Computed values

amorphous SiO2 surface at a coverage of 4.1 OH per nm², N atom (in C2H8NOSi; bonded to 2 C and Si) of the adsorbed product of the step O-SiH(NMe2)2* + H2O → O-SiH(NMe2)(OH)* + HNMe2 (earlier: SiH(NMe2)3 binds at O-H and loses NMe2 as HNMe2), coverage 0.69 per nm²
functional: HSE06 ΔSCF on r²SCAN+rVV10 geometries
remark: its lab check passed, but had no case like this; one small patch, and a learned potential made the glass; the surface is metastable, as it has a lower form; the product may have lower forms
BE(N 1s) relative to E_vac of the surface prior to adsorption (single-line experimental calibration): 404.21 eV

wurtzite beryllia (No. 186), oxygen-site boron (BO)
functional: hybrid DFT (HSE06)
remark: the host's gap may be too narrow
(+3/+2) level relative to the valence band maximum: 3.89 eV
(+3/+2) level's depth below the conduction band minimum: 5.67 eV
(0/-1) level relative to the valence band maximum: 5.38 eV
(0/-1) level's depth below the conduction band minimum: 4.18 eV
(-1/-2) level relative to the valence band maximum: 6.46 eV
(-1/-2) level's depth below the conduction band minimum: 3.10 eV

hafnon (hafnium orthosilicate), hydrogen at an interstitial site (H_i), charge 0, spin 1/2, about C2 symmetry, nucleus: O with 1 Si at 1.63 Å and 2 Hf at 2.12 to 2.26 Å, 2.49 Å from the atom with the most spin, mean of 2 alike
functional: r²SCAN on HSE06 geometries
remark: this charge is never the stable one
net unpaired spin inside the atomic Voronoi polyhedron: 0.014 electrons

clean AlN(10-10), surface Al atom (bonded to 4 N; 0.8 Å below the surface's top heavy atom; one of 6 alike)
functional: PBEsol ΔSCF on r²SCAN+rVV10 geometries
remark: its lab check passed, but had no case like this
E_B(Al 2p3/2) − E_B(substrate Al 2p3/2): -0.36 eV

the gas-phase dissociative ionization e⁻ + InH3(NH3) → InH2(NH3)⁺ + H + 2 e⁻
functional: r²SCAN-D4//ωB97X-D3(BJ)
remark: not checked against measurements
reaction threshold energy from thermochemistry at 0 K: 8.76 eV

amorphous In-Zn oxide (In:Zn = 1:3), O atom (bonded to 1 In and 3 Zn; 2.87 Å from the defect) at an O vacancy holding one H (charge -1; as H on metal; the missing O was bonded to 3 In and 1 Zn; nearest metals In at 1.7 Å, Zn at 2.0 Å, Zn at 2.2 Å, Zn at 2.7 Å and Zn at 3.0 Å)
functional: DFT (r2SCAN)
remark: such values missed their lab check; a learned potential made the glass; it may ionize in a larger cell; metals trap two of the electrons, and in HSE06 such forms are almost never as stable as charge +1
¹⁷O quadrupole coupling C_Q (eQV_zz/h): 0.81 MHz
η_Q: 0.52

the gas-phase reaction AlMe2Cl + HF → AlMeFCl + CH4
functional: ωB97M(2)//PBE0-D3(BJ)
ΔH_rxn at 298 K: -181.0 kJ/mol

amorphous multicomponent oxide with In, Ga and Zn cations in a mole ratio of 3:2:1, O atom (bonded to 3 In and 1 Ga; 2.74 Å from the defect) at interstitial H (charge +1; as a hydroxyl; nearest metals Ga at 2.4 Å, In at 2.6 Å, Zn at 2.6 Å, Ga at 2.8 Å and In at 3.1 Å)
functional: LAK on r²SCAN geometries
remark: such values missed their lab check; a learned potential made the glass
¹⁷O quadrupole coupling C_Q (eQV_zz/h): -2.24 MHz

hexagonal boron nitride, nitrogen-site carbon adjacent to boron-site carbon (CN–CB), at the measured lattice, charge +1, C2v symmetry, atom: the defect's C nearest to N, with 2 N and 1 C as neighbours
functional: hybrid DFT (HSE06)
Einstein frequency along the stiffest axis (all other atoms fixed): 1209 cm-1

alpha-Si3N4 (P31c), Ti on Si's site, on the 6c site with 4 N neighbours at a mean 1.74 Å
functional: DD-RSH-CAM
remark: this method missed its lab check on levels
zero-phonon line for hole capture in charge state -1: 4.24 eV
lattice reorganization energy λ (h⁺ capture, initial q = -1): 0.81 eV
mean phonon energy of the q → q + 1 hole-capture transition with q = -1: 109 meV
S (Huang–Rhys, lower bound) for h⁺ capture at q = -1: 7.4
ΔE_b (classical, nonradiative hole capture, q = -1): 3.63 eV
E_em (radiative h⁺ capture, initial charge -1): 3.43 eV

clean (110) surface of tungsten, C atom (in C4F3; bonded to F and C, and to 3 W of the surface) of reacted hexafluorobutadiene (split into 3 × F (on W) and C4F3 (on W)), coverage 0.88 per nm²
functional: r²SCAN ΔSCF on r²SCAN+rVV10 geometries
remark: its lab check passed, but had no case like this; other products may be lower
binding energy of the C 1s photoemission line (zero at the Fermi level, calibrated using one measured line): 285.67 eV

vacant O site near the boundary between non-crystalline Al2O3 and non-crystalline InGa3Zn2O8, 0.3 Å into the amorphous InGa3Zn2O8 from interface 1
functional: HISS
remark: one site in one model; the glass itself may hold the carrier; includes a wider rearrangement of the stack; a lower structure may be missing; the same calculation in HSE06 missed its lab check
E(+2/0) − E_V, with E_V of amorphous InGa3Zn2O8: 3.56 eV